Calculated properties

When a Ga atom (neighbours O at 1.83, 1.86, 1.86 and 1.89 Å; nearest metal Ga at 3.16 Å; 3.61 Å from the defect) at interstitial H (charge +1; as a hydroxyl; nearest metals Ga at 2.5 Å, In at 2.7 Å, In at 2.7 Å, Ga at 2.8 Å and In at 3.1 Å) in amorphous InGaO_x (In/Ga = 1/1) is calculated with HSE06 on r2SCAN geometries (remark: such values missed their lab check; a learned potential made the glass), the quadrupole coupling C_Q of ⁷¹Ga is -16.6 MHz and the field-gradient asymmetry η is 0.62.
We ran LAK on r2SCAN geometries on a Zn atom (bonded to 4 O; to 5 O without the defect; 3.74 Å from the defect) at an O vacancy with one H 4.2 Å away (charge -1; as H on metal; the missing O was bonded to 2 In, 1 Ga and 1 Zn; the metals nearest to the vacant site are In at 1.6 Å, In at 2.0 Å, Zn at 2.2 Å, Ga at 3.3 Å and Ga at 3.4 Å) in am-InGaZnO4 (remark: such values missed their lab check; a learned potential made the glass; metals trap two of the electrons, and in HSE06 such forms are almost never as stable as charge +1; the sign means little, as η is near 1) and found that its quadrupole coupling C_Q of ⁶⁷Zn is 18.4 MHz.